Simulation summary

PET-OMat-S+D3(BJ) (machine-learned potential) predicts that 1T-HfS2 (P-3m1) has a lowest optical phonon frequency at Γ (imaginary shown as negative) of 140.9 cm⁻¹.
PW91 gives SiPb (Pm-3m) (remark: doubtful) a mean Fermi velocity ⟨v$_F$⟩ of 11.89 10⁵ m/s and an energy per atom referenced to the I$\bar{4}$m2 structure of 37.87 meV/atom.
r²SCAN gives orthorhombic Al$_3$P$_2$As (Imm2) an energy relative to the Pmn21 ordering of -0.922 meV/atom.
GGA-PBEsol gives cubic BaZn (Pm$\bar{3}$m) a calculated band gap of 0.0 eV.